Calculated properties

[hybrid DFT (HSE06)] TaVIr2Ge2 in Pm, neutral antisite Ir on the Ta sublattice (Ir_{Ta}) (site 2 of 4), 48-atom supercell, elemental reference states: defect formation energy = 3.1 eV
[r2SCAN+rVV10] TiTaCo4Pt2 in Pmm2, neutral vacancy on the Co sublattice (V_{Co}) (site 1 of 4), 32-atom supercell, elemental reference states (remark: doubtful): defect formation energy = 1.8 eV
[DFT (r2SCAN)] potassium sulfhydrate in Cmcm, substitutional As on the S site (As_{S}), sublattice concentration 1/8: substitution energy = 2.7 eV
[PET-OMAD-S (machine-learned potential)] CaMgAgAu4 in I-4m2: shear modulus (Hill average) = 29.05 GPa, Young's modulus (Hill average) = 79.10 GPa, elastic constant C11 = 138.9 GPa, elastic constant C12 = 82.34 GPa, elastic constant C13 = 62.77 GPa, elastic constant C33 = 163.1 GPa
[vdW-DF] Fe5Co3PdNi (110) surface in P4mm, 5.7 Å thick: work function = 4.5 eV
[DFT (PBEsol)] Zr8Al4CN3 in P-3m1, substitutional Pb on the Al site (Pb_{Al}) (site 2 of 2), sublattice concentration 1/12: density of states within about 0.4 eV of the Fermi level = 0.383 states/eV per atom
[DFT (r2SCAN)] SrRh2Zn2 in I4/mmm: density of states within about 0.4 eV of the Fermi level = 0.526 states/eV per atom
[DFT (r2SCAN)] CoNi2Sb in P4/mmm: density of states within about 0.4 eV of the Fermi level = 0.835 states/eV per atom
[DFT-LDA] V4CrCo in P4/mmm, (110) surface, 4.1 Å film (remark: doubtful: it includes the strain energy of another functional's geometry): surface energy = 3.1 J/m2
[hybrid DFT (HSE06)] Ta8Nb2C7S in Cc, dopants far apart: density of states within about 0.4 eV of the Fermi level = 0.285 states/eV per atom
[hybrid DFT (HSE06)] Au5AgSb in P4/mmm: density of states within about 0.4 eV of the Fermi level = 0.302 states/eV per atom
[DFT (PBEsol)] Ta2WO6 (001) surface in P4_2/mnm, 4.2 Å thick: work function = 3.1 eV